{"formula": "MeSH adsorbed on α-quartz SiO2(0001) with 9.7 geminal silanols per nm²", "case": "coverage 0.70 per nm², intact", "xc": "r2SCAN+rVV10", "q_ads (Bader, net) [e]": 0.07, "adsorption-induced vacuum level shift [eV]": -0.14}
{"formula": "adsorbed HCOOH on Mo(110) with preadsorbed Cl at 8.0 atoms/nm²", "case": "1.12 nm² cell", "xc": "rev-vdW-DF2", "total net Bader charge summed over the adsorbate atoms [e]": -0.94, "adsorption-induced work function change [eV]": -0.12, "maximum harmonic vibrational wavenumber of the adsorbate [1/cm]": 3421}
{"formula": "NH2 adsorbed on bare Si(100), with buckled dimers (p(2×2))", "case": "coverage 0.85 per nm², intact", "xc": "r2SCAN+rVV10", "q_ads (Bader, net) [e]": -0.78, "adsorption-induced vacuum level shift [eV]": -0.39, "absolute net spin population of the adsorbate from Hirshfeld analysis [Bohr magnetons]": 0.00}
{"formula": "atomic hydrogen adsorbed on rhodium (211)", "xc": "rev-vdW-DF2", "total net Bader charge summed over the adsorbate atoms [e]": -0.18, "adsorption-induced work function shift Δφ for a surface area of 1.07 nm² per adsorbate [eV]": 0.10, "maximum harmonic vibrational wavenumber of the adsorbate [1/cm]": 1288}
{"formula": "CO adsorbed on Ru(0001) precovered with 7.9 CO per nm²", "case": "1.02 nm² cell", "xc": "rev-vdW-DF2", "total net Bader charge summed over the adsorbate atoms [e]": -0.37, "adsorption-induced work function change [eV]": 0.21, "maximum harmonic vibrational wavenumber of the adsorbate [1/cm]": 1764}
{"formula": "trisilylamine adsorbed on amorphous Al2O3 with 7.2 OH per nm²", "case": "coverage 0.90 per nm², intact", "xc": "r2SCAN+rVV10", "remark": "one small patch, and a learned potential made the glass; the surface is metastable, as it has a lower form", "q_ads (Bader, net) [e]": 0.00, "adsorption-induced vacuum level shift [eV]": 0.14}
{"formula": "adsorbed SiI on silicon-terminated MoSi2(10-11) (hexagonal polymorph)", "xc": "rev-vdW-DF2", "total net Bader charge summed over the adsorbate atoms [e]": -0.12, "adsorption-induced work function shift Δφ for a surface area of 1.07 nm² per adsorbate [eV]": -0.02, "maximum harmonic vibrational wavenumber of the adsorbate [1/cm]": 394}
{"formula": "SiHCl3 adsorption complex on clean Ir(111)", "case": "coverage 0.98 per nm², intact", "xc": "r2SCAN+rVV10", "remark": "partly dissociated, with a bond stretched by over 18%; at best metastable, as a reacted form is lower in r2SCAN+rVV10", "q_ads (Bader, net) [e]": 0.02, "work function change upon adsorption [eV]": -0.32}